First-principles data

When AmVO4 in Fddd is calculated with r2SCAN, the formation energy is -3.01 eV per atom. When RbBa₂PuO₆ in P2₁/c, #14 is calculated with r2SCAN, the formation energy is -2.74 eV per atom. We ran r2SCAN on La12Ni5Al in Immm and found that its formation energy is -0.23 eV per atom. We ran r2SCAN on BaMnAgAs₂ in I4̄m2, #119 and found that its formation energy is -0.73 eV per atom. We ran r2SCAN on Na₅TeO₆ in C2/m, #12 and found that its formation energy is -1.58 eV per atom. When Pd₉InSn₂ in P4/mmm, #123 is calculated with r2SCAN, the formation energy is -0.49 eV per atom. We ran r²SCAN+rVV10 on Ce₂Sm₂C₂Br₂Cl₃ in C2/m, #12 and found that its formation energy is -1.81 eV per atom. When MoCoP in P6̄2m, #189 is calculated with r2SCAN, the formation energy is -0.55 eV per atom.